Computed values

[DFT-LDA] Hf-Ru-Zn compound Hf3RuZn2 [#123]: electronic density of states near the Fermi level (within about 0.2 eV) = 0.354 states/eV per atom